DFT results

Within DFT (r2SCAN), Ru4Ge3Si (R3, rhombohedral) (under biaxial strain of +1% in the (0001) plane) is found to have a volume of 14.2 Å³ per atom. InBNAs (P3m1, trigonal) was studied in revTPSS (remark: doubtful: it includes the strain energy of another functional's geometry), where its energy of formation equals 0.42 eV per atom. Sr5Si3 (I4/mcm) was studied in MS2, where its calculated band gap equals 0.00 eV. Within DFT-PBEsol, Pb3Si5 (Amm2, orthorhombic) is found to have a density of states within about 0.2 eV of the Fermi level of 0.268 states/eV per atom. Within DFT (r2SCAN), Y2In3N5 (Immm, orthorhombic) (using the Y2Sc3N5 cell parameters) is found to have a mean distance to the nearest neighbour of 2.314 Å and a mean distance from the In site to its 6 nearest neighbours of 2.327 Å. Within DFT (r2SCAN), LaBiRu2O6 (P4/mmm, tetragonal) is found to have a net moment of 0.21 μB per atom. Sc2InAlN4 (Pmmm) (at 5 GPa) was studied in DFT (LDA), where its calculated band gap equals 0.72 eV. Ce3ZrO8 (P4/mmm, tetragonal) was studied in SevenNet-l3i5 (machine-learned potential) (remark: without LO-TO splitting), where its top optical phonon equals 592 cm⁻¹.